r2SCAN+rVV10 predicts that a short-circuited SrRuO3/PbTiO3/SrRuO3 (001) capacitor with a tetragonal P4mm film and SrO-terminated electrodes (21 cation planes thick, ending in TiO2, cubic perovskite SrRuO3 strained to fit the film, abrupt single-domain model, at the interface that the polarization points toward) (remark: not checked against measurements) has a density of atomic contacts across the interface between film-side Ti and electrode-side O of 6.6 per nm², a shortest Ti(film)–O(electrode) distance of 1.82 Å, a ⟨d⟩ of Ti(film)–O(electrode) contacts of 1.82 Å, a density of atomic contacts across the interface between film-side O and electrode-side Sr of 26.6 per nm², a shortest O(film)–Sr(electrode) distance of 2.93 Å and a ⟨d⟩ of O(film)–Sr(electrode) contacts of 2.93 Å. r2SCAN+rVV10 gives a short-circuited SrRuO3/PbZr0.5Ti0.5O3/SrRuO3 (001) capacitor with a tetragonal P4mm film and SrO-terminated electrodes (17 cation planes thick, ending in (Zr,Ti)O2, ordered alloy, cubic perovskite SrRuO3 strained to fit the film, abrupt single-domain model, at the interface that the polarization points toward) (remark: not checked against measurements) a density of atomic contacts across the interface between film-side Ti and electrode-side O of 3.1 per nm², a shortest Ti(film)–O(electrode) distance of 1.79 Å, a ⟨d⟩ of Ti(film)–O(electrode) contacts of 1.79 Å, a density of atomic contacts across the interface between film-side Zr and electrode-side O of 3.1 per nm², a shortest Zr(film)–O(electrode) distance of 1.96 Å and a ⟨d⟩ of Zr(film)–O(electrode) contacts of 1.96 Å. r2SCAN+rVV10 predicts that a short-circuited SrRuO3/BaTiO3/SrRuO3 (001) capacitor with a tetragonal P4mm film and SrO-terminated electrodes (17 cation planes thick, ending in TiO2, cubic perovskite SrRuO3 strained to fit the film, abrupt single-domain model, with Hf in place of all the outermost cations at its top interface, polarized toward the top interface, at the interface that the polarization points away from) (remark: not checked against measurements) has a density of atomic contacts across the interface between film-side Ti and electrode-side O of 6.4 per nm², a shortest Ti(film)–O(electrode) distance of 1.99 Å, a ⟨d⟩ of Ti(film)–O(electrode) contacts of 1.99 Å, a density of atomic contacts across the interface between film-side O and electrode-side Sr of 25.4 per nm², a shortest O(film)–Sr(electrode) distance of 2.69 Å and a ⟨d⟩ of O(film)–Sr(electrode) contacts of 2.69 Å.